Calculations on S trapped at a vacancy of Ru in RuSi (space group Pm-3m) (S next to 6 Si and 2 Ru, including the vacancy's formation, S taken from H2S with release of H2, removed Ru referred to the pure element) with r2SCAN+rVV10 on rescaled r2SCAN geometries (remark: not checked against measurements) yield a solution energy without ZPE correction of 5.22 eV and a ΔE_sol (with r2SCAN ZPE correction) of 5.14 eV.
With DFT-PBEsol, we obtain for randomly placed Zr vacancies in ZrN (space group Fm-3m) (12.0 per 100 lattice sites, or 24% of the Zr sites) an RMS atomic displacement from lattice sites of 0.27 Å and a largest principal strain against the perfect crystal at equal volume (in any cell, uncertain by up to 2 points) of 1.1 %.
With rev-vdW-DF2//r2SCAN+rVV10, we obtain for the reaction O-H* + O-Ru(C5H5)* → (O)2Ru* + CpH (later ligand exchange; following O-H* + RuCp2 → O-Ru(C5H5)* + CpH; the grafted Ru is bonded to one O and one OH of the surface) on amorphous SiO2 with a surface OH concentration of 4.1 per nm² (1.45 nm² slab cell) (remark: r2SCAN+rVV10 missed its lab check on barriers; a spin crossing wasn't calculated; may be largely strain; one patch of a glass that a learned potential made) an activation barrier of 0.96 eV, a reverse activation barrier measured from the adsorbed final state of 0.25 eV and an overall barrier height, largest energy difference between any state and a later, higher one, counting desorption of 4.05 eV.
With DFT-r2SCAN, we obtain for a Zn atom (bonded to 4 O; 2.84 Å from the defect) at interstitial H (charge -1; as a hydroxyl; nearest metals Zn at 2.5 Å, Ga at 2.5 Å, In at 2.8 Å, Zn at 2.8 Å and In at 3.0 Å) in amorphous mixed oxide of indium, gallium and zinc in the atomic proportions 2:2:1 (remark: not checked against measurements; a learned potential made the glass; metals trap two of the electrons, and in HSE06 such forms are almost never as stable as charge +1; without the cell's charged background, about 0.2 eV higher per unit of positive charge; with the core hole its sign may differ) an initial-state zinc 1s core-electron binding energy minus its mean value in the film without defects of 0.62 eV and an initial-state zinc 1s core-electron binding energy minus that of the same atom without the defect of 0.21 eV.
Calculations on HfO2:Y,Si (P21/c monoclinic), Y on 12.5% and Si on 6.25% of cation sites, compensating vacancies on 3.12% of O sites (no applied stress, one SQS realization with cell contents Hf26Y4Si2O62) with DFT (LDA) yield a direction-averaged clamped-strain static permittivity of 16.4, a lowest principal static κ at fixed strain of 14.2, an intermediate principal static κ at fixed strain of 17.0 and a maximum principal value of the clamped static dielectric tensor (constant strain) of 18.1.
Calculations on an excess Fe atom in non-crystalline SiO2 (total cell charge 0, mean over cells of the lowest-energy site) with r2SCAN+rVV10 on r2SCAN geometries (remark: not checked against measurements; a learned potential made the glass) yield a heat of solution relative to bulk Fe of 3.16 eV and a solution energy relative to a free Fe atom of -1.72 eV.
Calculations on an isolated neutral Xe–Xe atom pair (lowest electronic state found, head-on collision, vs. center-of-mass energy) with scalar-relativistic PBE0 (remark: the same calculation in r2SCAN missed its lab check on noble gases' repulsion below 80 eV) yield an apsis of the collision at 1000 eV of 0.756 Å and an apsis of the collision at 3000 eV of 0.539 Å.
With ωB97M(2)//PBE0-D3(BJ), we obtain for the gas-phase reaction Ga(mmp)3 → Ga(mmp)2 + mmp (mmp: 1-methoxy-2-methyl-2-propoxo) (remark: not checked against measurements) a bond dissociation energy at 298 K (as an enthalpy) of 410.7 kJ mol⁻¹.
Calculations on an In atom (bonded to 1 H at 1.74 Å, 1 O at 2.14 Å and 2 P at 2.56 to 2.63 Å; 0.5 Å into the InP from the interface) in a stack of Al2O3 on the In-terminated InP(001) surface with DFT-HSE06 (remark: one small model of the interface) yield a net charge on In from ground-state IAO population analysis of 0.62 e.
With DFT-HSE06, we obtain for a pair made of a F-for-O substitution and a N-for-O substitution in monoclinic ZrO2 (space group P2_1/c, #14) (most stable configuration of each charge state) (remark: the supercell may bias an open shell's anisotropy; unreliable, as a carrier is only weakly bound; not checked against measurements) a strain derivative of the defect formation energy, dE_f/dε, for biaxial tension in the (001) plane, q = -1, EF at the VBM of -97 meV/% and a rate of change of formation energy with axial tensile strain, stress applied along [100] only, charge -1, electron chemical potential at the valence band maximum of -73 meV/%.
Calculations on the reaction MoBr4(g) + 1/2 Si2H6(g) → Mo(s) + SiBr4(g) + 3/2 H2(g) with RPBE//rev-vdW-DF2 (remark: this method missed its lab check, putting depositions too far uphill) yield a ZPE-uncorrected reaction energy (electronic energies only) of -1.65 eV, a Gibbs free energy of reaction at 200 °C and 1 bar partial pressure of each gas of -1.96 eV, a Gibbs free energy of reaction at 300 °C and 1 bar partial pressure of each gas of -2.01 eV and a Gibbs free energy of reaction at 400 °C and 1 bar partial pressure of each gas of -2.07 eV.
With r2SCAN on r2SCAN+rVV10 geometries, we obtain for the reaction Ge-S + H2O → Ge-OH + H-S of one molecule with one Ge-S bond in a-GeS2 (attack at the Ge of one GeS4 unit, 2.22 Å bond taken as typical, leaving S shared by 2 Ge with a bridging angle of 100°) (remark: not checked against measurements; a learned potential made the glass) a relative energy ΔE of the reactant complex (free gas + empty glass = 0) of -0.12 eV.
Calculations on a Zn-for-Si substitution in 4H-SiC (space group P6_3mc, #186) (polytype 4H, site Si(h), charge state 0, 2 unpaired e⁻, defect conc. 1E20/cm³, temp. 300 K, relaxation-time approx.) with r2SCAN + T-matrix and Boltzmann transport (remark: this method missed its lab check; leaves out scattering by the defect's spin or reorientation; rough, as its electronic state depends on the k-points) yield a vibrational frequency below which modes carry 50% of the phonon heat flux of 2.4 THz and a phonon mean free path at 50% cumulative thermal conductivity of 1700 nm.
Calculations on an O atom (bonded to 4 In at 2.22 to 2.38 Å) in amorphous In2O3 (defect-free, quenched sample 1) with r2SCAN with semicore states (remark: such values missed their lab check; a learned potential made the glass) yield a ¹⁷O NMR quadrupolar coupling parameter C_Q of -2.23 MHz.
With ωB97X-D3(BJ), we obtain for the WO(C2H5)Cl3···Al(C2H5)2Cl product complex formed by gas-phase ligand exchange between WOCl4 and Al(C2H5)3 (spin singlet) a ΔS(298 K, 1 bar) relative to separated reactants of -192.7 J/(mol K), a d(Cl–Al) of the additional bond between the reactants of 2.31 Å, a Mayer bond order for the additional inter-reactant Cl-Al bond of 0.58 and a Hirshfeld partial charge summed over the first reactant's atoms of -0.01 e.
Calculations on nitrogen substituting for oxygen in amorphous indium zinc oxide with In:Zn = 1:1 (at the oxygen site with four indium nearest neighbours at 2.08, 2.09, 2.26 and 2.33 Å prior to defect formation) with DFT-r2SCAN (remark: a learned potential made the glass; not checked against measurements, and a related check on crystals missed; the RPA puts such levels lower in energy; one site in one model; includes a lasting rearrangement of the glass) yield an E_CBM - E(+/-) of 0.52 eV.
With scalar-relativistic PBE0, we obtain for an isolated pair of neutral Mn and In atoms (lowest electronic state found, head-on collision, by centre-of-mass energy) (remark: not checked against measurements) an apsis of the collision at 1 eV of 2.146 Å, an apsis of the collision at 3 eV of 1.939 Å, an apsis of the collision at 10 eV of 1.664 Å, an apsis of the collision at 30 eV of 1.403 Å, an apsis of the collision at 100 eV of 1.102 Å and an apsis of the collision at 300 eV of 0.839 Å.
Calculations on the band of the bend of OH bonded to two Hf (the higher in wavenumber of 2 such; 4 modes per cell) on aminated monoclinic HfO2(001), with 3.8 bridging NH2 and 3.8 bridging OH per nm² (lateral cell size 1.1 nm²) with rev-vdW-DF2 (remark: not checked against measurements) yield an IR intensity per cell with the field normal to the surface of 2.2 km/mol.
Calculations on tetrakis(ethylmethylamido)hafnium adsorbed on amorphous MoO3 with 4.1 OH per nm² (a model of molybdenum's native oxide) (1.46 nm² cell) with r2SCAN+rVV10 (remark: an electron probably moves on adsorption; one patch of a glass that a learned potential made) yield a change in surface dipole moment per simulation cell upon adsorption (positive when its positive end faces outward) of 1.26 e Å, a ZPE correction to E_ads of 0.05 eV and a ΔS_ads (harmonic, 250 °C, 1 bar) of -211 J/(mol K).
Calculations on dissociative electron ionisation of an isolated GeHI3 molecule giving neutral GeHI2, I⁺ and 2 outgoing electrons with PBE0-D3(BJ)//ωB97X-D3(BJ) (remark: not checked against measurements) yield a thermochemical onset at 0 K of 12.89 eV.
With r2SCAN+rVV10, we obtain for the reaction As (adatom) + Si (top layer) → As (top layer) + Si (adatom) (incorporation of an adatom) on clean strained-Si (001) surface (2×1, +3.0% in-plane strain) (2.51 nm² slab cell) (remark: a bare dimer is flat rather than buckled in some state; on this stretched face a flat dimer may be lower) an average bond length between the As adatom and the host atoms of 2.40 Å and a ⟨r⟩ of the As–host bonds with As embedded in the topmost layer of 2.43 Å.
Calculations on the gas-phase dissociation AsH2(OEt)⁺ → AsH2 + OEt⁺ (rearranged) with ωB97M-V//ωB97X-D3(BJ) (remark: not checked against measurements) yield a dissociation energy at 0 K of 0.00 eV.
With ωB97M-V//ωB97X-D3(BJ), we obtain for gaseous MoCp2(OH) (name: bis(cyclopentadienyl)(hydroxo)molybdenum) (remark: not checked against measurements) a vertical ionization energy of 5.74 eV, an adiabatic ionisation potential (AIP) of 5.62 eV, an AEA of 0.67 eV and an E(neutral) − E(anion) at the anion's equilibrium geometry of 0.97 eV.
With rev-vdW-DF2, we obtain for CH2NC* dissociation to CHNC* + H* at the (0001) surface of ruthenium (remark: this method missed its lab check) a barrier height from the adsorbed reactant to the transition state of 0.43 eV.
Calculations on an O atom (bonded to 1 In and 2 Ga; 2.55 Å from the defect) at an O vacancy (charge +2; the missing O was bonded to 2 Ga and 3 Zn; nearest metals Zn at 2.1 Å, Ga at 2.2 Å, Zn at 2.4 Å, Zn at 2.4 Å and Ga at 2.8 Å) in a-InGaZnO4 (low density, 5.53 g/cc) with DFT-r2SCAN (remark: not checked against measurements; a learned potential made the glass; includes a lasting rearrangement of the glass; without the cell's charged background, about 0.2 eV higher per unit of positive charge; with the core hole its sign may differ) yield an initial-state oxygen 1s core-electron binding energy minus its mean value in the film without defects of 0.39 eV and an initial-state oxygen 1s core-electron binding energy minus that of the same atom without the defect of 0.17 eV.
Calculations on an In atom (bonded to 6 O; 3.57 Å from the defect) at an O vacancy holding one H (charge +1; as H on metal; the missing O was bonded to 3 In and 1 Zn; nearest metals In at 2.1 Å, In at 2.3 Å, Zn at 2.4 Å, In at 2.7 Å and Zn at 3.1 Å) in amorphous In-Ga-Zn oxide (In:Ga:Zn = 4:2:3) with DFT-r2SCAN (remark: not checked against measurements; a learned potential made the glass; without the cell's charged background, about 0.2 eV higher per unit of positive charge; with the core hole its sign may differ) yield an initial-state indium 1s core-electron binding energy minus its mean value in the film without defects of 0.15 eV and an initial-state indium 1s core-electron binding energy minus that of the same atom without the defect of 0.12 eV.
Calculations on polar orthorhombic (Pca21) ZrO2 with Se on 1.56% of the anion sites (variable-cell relaxation to zero stress, Zr32O63Se supercell) with DFT-HSE06 (remark: not checked against measurements) yield a calculated band gap Eg (counting any defect levels) of 4.1 eV.
Calculations on an inhibitor layer of CF3COOH (bound by CF3COOH → C2O2F3* + ½ H2) on bare Cu(111) surface (lateral cell area: 1.48 nm²) with rev-vdW-DF2//r2SCAN+rVV10 (remark: r2SCAN+rVV10 missed its lab check on layers' densities and losses) yield a saturation density of molecules, until sites are exhausted or further molecules bind over 0.5 eV more weakly than the first of 6.1 molecules per nm².
Calculations on a Zn atom (bonded to 4 O; 3.53 Å from the defect) at an O vacancy holding two H (charge 0; as two H on metals; the missing O was bonded to 1 In and 3 Zn; nearest metals Zn at 2.0 Å, Zn at 2.1 Å, In at 2.4 Å, Zn at 2.6 Å and Zn at 2.6 Å) in amorphous In-Zn oxide (In:Zn = 1:5) with LAK on r2SCAN geometries (remark: such values missed their lab check; a learned potential made the glass) yield a ⁶⁷Zn NMR quadrupolar coupling parameter C_Q of 13.6 MHz.
With DFT-HSE06, we obtain for interstitial hydrogen in amorphous indium gallium zinc oxide (In:Ga:Zn = 2:1:1) (remark: a learned potential made the glass; not checked against measurements; the RPA puts such levels lower in energy; some of its traps are shallow in r2SCAN, and may ionise in a larger cell) a standard deviation over sites of the Fermi level at which charge states +1 and -1 have equal formation energy of 0.29 eV and a transition energy E(+1/-1), standard deviation over sites, after any downhill jump in each charge state of 0.29 eV.
With DFT-HSE06, we obtain for interstitial oxygen in amorphous indium gallium zinc oxide (In:Ga:Zn = 3:1:1) (site with a peroxide local minimum at q = 0, O–cation distances 2.19 Å (In) and 2.25 Å (In) at one end, 2.05 Å (Zn) and 2.23 Å (In) at the other) (remark: a learned potential made the glass; not checked against measurements, and a related check on crystals missed; the RPA puts such levels lower in energy; one site in one model; includes a lasting rearrangement of the glass) an E_CBM - E(0/2-) of 0.61 eV.
With harmonic transition-state theory on RPBE//rev-vdW-DF2, we obtain for the dissociation of adsorbed AlCl2 into adsorbed AlCl and Cl on the Al/Ir-terminated IrAl(110) surface a log10 of the forward rate coefficient in s⁻¹ at 200 °C of 9.0, a log10 of the forward rate coefficient in s⁻¹ at 300 °C of 9.6, a log10 of the forward rate coefficient in s⁻¹ at 400 °C of 10.0 and a 300 °C reverse rate constant per site at unit coverages, log10(k/s⁻¹) of 11.0.